hybrid DFT (HSE06) run on SnMgPd (F-43m, no. 216) finished: bulk modulus B_0 = 84 GPa
DFT-PBEsol run on GaInMn₆C₂ (Fm-3m, no. 225) finished: bulk modulus B_0 = 230 GPa
PET-MAD-S 1.6 (machine-learned potential) run on Hg₂Cd₃S₄Te (Imm2, no. 44) finished: bulk modulus B_0 = 53 GPa
DFT (r2SCAN) run on WTa₃ (P4/mmm, no. 123) finished: bulk modulus B_0 = 230 GPa
DFT (LDA) run on Y₄Te₃S₄ (C2/m, no. 12) finished: bulk modulus B_0 = 62 GPa
PET-OMat-S (machine-learned potential) run on Pb₂Sn₂S₃Se (Pmmm, no. 47) finished: bulk modulus B_0 = 50 GPa
PET-OMat-S (machine-learned potential) run on Zn₄SSe₂Te (P-4m2, no. 115) finished: bulk modulus B_0 = 54 GPa
PET-MAD-S 1.6 (machine-learned potential) run on Ba₄SbTe₂Cl (I4/mmm, no. 139) finished: bulk modulus B_0 = 28 GPa
DFT-PBEsol run on Zn₃CdSeTe₃ (R3m, no. 160) finished: bulk modulus B_0 = 51 GPa
MACE-MPA-0 (machine-learned potential) run on RhNi2Mg3 (P4/mmm) finished: bulk modulus B_0 = 91 GPa
rVV10 run on Al2Sn4O11 (P-1) finished: bulk modulus B_0 = 131 GPa
HSE12+SOC run on Bi₂SrBa₃O (Immm, no. 71) finished: bulk modulus B_0 = 37 GPa
DFT-PBEsol run on MoTaTi₂Si₄ (Pmm2, no. 25) finished: bulk modulus B_0 = 172 GPa
DFT-PBEsol run on chalcopyrite NaPN₂ (I-42d, no. 122) finished: bulk modulus B_0 = 134 GPa
DFT-PBEsol run on InAl3SbAs3 (P3m1) finished: bulk modulus B_0 = 62 GPa
rVV10 run on PbSnGa₂Se₂ (R3m, no. 160) (remark: doubtful: the cells may differ in a second way, such as a distortion that only some of them made, so their differences needn't come from the stated change) finished: bulk modulus B_0 = 33 GPa
SevenNet-0 (machine-learned potential) run on Cu₂LaCaAs₂ (P-3m1, no. 164) finished: bulk modulus B_0 = 71 GPa
PET-OMAD-S (machine-learned potential) run on Zr2InAlC (P4/mmm) finished: bulk modulus B_0 = 131 GPa
DFT-PBEsol run on AuPtScMg (F-43m, no. 216) finished: bulk modulus B_0 = 125 GPa
DFT-PBEsol run on LiCsGeF₆ (P312, no. 149) finished: bulk modulus B_0 = 26 GPa
DFT-PBEsol run on Sn₃ZnMg₂O₆ (Fmm2, no. 42) finished: bulk modulus B_0 = 75 GPa
DFT-PBEsol run on W₃Hf₃Ge₂Si (P-62m, no. 189) finished: bulk modulus B_0 = 200 GPa
hybrid DFT (HSE06) run on AgCu (P6/mmm, no. 191) finished: bulk modulus B_0 = 79 GPa
PET-OMAD-S (machine-learned potential) run on CaYPS (R3m) finished: bulk modulus B_0 = 67 GPa
DFT-PBEsol run on Pb2Sb2O4BrCl (Amm2) finished: bulk modulus B_0 = 54 GPa
DFT-PBEsol run on Zr2Si (I4/mcm) finished: bulk modulus B_0 = 134 GPa
DFT-PBEsol run on ScSr₂O₄ (I4/mmm, no. 139) finished: bulk modulus B_0 = 109 GPa
DFT (r2SCAN) run on Co₃NiSi₄ (R3, no. 146) finished: bulk modulus B_0 = 239 GPa
DFT-PBEsol run on GaAlMg₃O₆ (R3m, no. 160) finished: bulk modulus B_0 = 155 GPa
MACE-MPA-0 (machine-learned potential) run on GaAuS₂ (R-3m, no. 166) finished: bulk modulus B_0 = 76 GPa
SevenNet-0 (machine-learned potential) run on InAg₅ (P-62m, no. 189) finished: bulk modulus B_0 = 86 GPa
vdW-DF-cx run on TiPbF₆ (Fm-3m, no. 225) finished: bulk modulus B_0 = 55 GPa